Computed values

a-InGaZnO$_4$ (low density, 4.75 g/cc), Zn atom (neighbours O at 1.97, 2.03, 2.06 and 2.16 Å; H at 1.71 Å; nearest metal In at 2.99 Å; 1.71 Å from the defect) at interstitial H (charge -1; as H on metal; nearest metals Zn at 1.7 Å, In at 1.8 Å, Zn at 2.9 Å, In at 3.2 Å and Ga at 3.3 Å); HSE06 ΔSCF on r2SCAN geometries (remark: not checked against measurements; a learned potential made the glass; usually not the lowest form at this charge; without the cell's charged background, about 0.2 eV higher per unit of positive charge); Zn 2p XPS binding energy shift vs. the mean over Zn atoms in the defect-free film -0.26 eV